First-principles data

TaCo6Ge6 (P6/mmm), under uniaxial strain of +2% in the [1-100] direction; DFT-PBE; unit-cell parameter a 5.090 angstrom; unit-cell parameter c 7.722 angstrom; mass per unit volume 9.418 g/cc; ⟨dNN⟩ 2.447 angstrom; shortest Ta–neighbor distance in the first coordination shell 2.589 angstrom; longest Ta bond length in the first coordination shell 3.189 angstrom
Sr2HfMnO6 (P4/mmm); DFT-PBEsol (remark: not the ground state); unit-cell parameter a 3.988 angstrom; unit-cell parameter c 7.795 angstrom; mass per unit volume 6.758 g/cc; ⟨dNN⟩ 2.087 angstrom; shortest Mn–neighbor distance in the first coordination shell 1.834 angstrom; longest Mn bond length in the first coordination shell 1.994 angstrom
Mg6CdZnO8 (C2/m), under uniaxial strain of +0.75% in the [100] direction; DFT-PBE; unit-cell parameter a 20.35 angstrom; b-axis lattice constant 3.051 angstrom; unit-cell parameter c 5.301 angstrom; mass per unit volume 4.577 g/cc; ⟨dNN⟩ 2.135 angstrom; shortest Zn–neighbor distance in the first coordination shell 2.200 angstrom
SrCaAl2O6 (P4/mmm), under 6 GPa pressure; DFT-PBE; unit-cell parameter a 5.306 angstrom; unit-cell parameter c 3.744 angstrom; mass per unit volume 4.374 g/cc; ⟨dNN⟩ 2.028 angstrom; shortest Ca–neighbor distance in the first coordination shell 2.630 angstrom; longest Ca bond length in the first coordination shell 2.653 angstrom
Ca2BiTaO6 (I4/m); DFT (LDA); unit-cell parameter a 5.706 angstrom; unit-cell parameter c 8.360 angstrom; mass per unit volume 6.906 g/cc; ⟨dNN⟩ 2.094 angstrom
InGaAlN3 (Cm), -1.5% equibiaxial strain in (001); DFT-PBEsol; unit-cell parameter a 11.88 angstrom; b-axis lattice constant 3.211 angstrom; unit-cell parameter c 7.856 angstrom; mass per unit volume 5.803 g/cc; ⟨dNN⟩ 1.939 angstrom; shortest Ga–neighbor distance in the first coordination shell 1.894 angstrom
Cu (Fm-3m), +2% uniaxial strain along [111]; DFT-PBEsol; unit-cell parameter a 3.575 angstrom; mass per unit volume 9.242 g/cc; ⟨dNN⟩ 2.507 angstrom; shortest Cu–neighbor distance in the first coordination shell 2.507 angstrom; longest Cu bond length in the first coordination shell 2.549 angstrom; strain averaged over the two transverse directions -0.475 % [measured: unstrained Cu (Fm-3m): a = 3.62 Å (293 K), density = 8.89 g/cm³ (rolled)]
HgCdSTe (P3m1); DFT-PBEsol; unit-cell parameter a 4.364 angstrom; unit-cell parameter c 7.173 angstrom; mass per unit volume 6.634 g/cc; ⟨dNN⟩ 2.615 angstrom; shortest S–neighbor distance in the first coordination shell 2.544 angstrom; longest S bond length in the first coordination shell 2.604 angstrom